DFT results

| Crystal | Case | Theory | Remark | Intrinsic switching field from the maximum slope of the energy path, forward [MV/cm] | Intrinsic coercive field for backward switching, from the steepest slope of the energy path [MV/cm] |
|---|---|---|---|---|---|
| HfO$_{2}$:(Sr,Nb) in the polar Pca2₁ phase, on 6.25% and 12.5% of cation sites respectively | stress-free, one quasi-random Hf26Nb4Sr2O64 cell, uniform polarization reversal through the tetragonal structure | r2SCAN+rVV10 | this method missed its lab check; the tetragonal structure is distorted; real films switch at far lower fields | 12.6 | 13.7 |